Computed values

[r²SCAN] tungsten monocarbide (#187), WC-type phase, stretched in the [10-10] direction under uniaxial stress conditions: bond distance r_W–C (bond with the largest elongation, ε_tensile = 12.5%) = 2.344 Å, bond distance r_W–C (bond with the largest elongation, ε_tensile = 15%) = 2.383 Å, bond distance r_W–C (bond with the largest elongation, ε_tensile = 17.5%) = 2.427 Å, bond distance r_W–C (bond with the largest elongation, ε_tensile = 20%) = 2.479 Å, bond distance r_W–C (bond with the largest elongation, ε_tensile = 22.5%) = 2.539 Å, bond distance r_W–C (bond with the largest elongation, ε_tensile = 25%) = 2.602 Å